DFT results

r2SCAN gives Ti5VN6 (titanium vanadium nitride) [C2/m] a V/N of 9.4 Å^3/atom.
PBE gives GeSi2N4 [P21/m] a theoretical direct gap E_g,dir of 3.829 eV.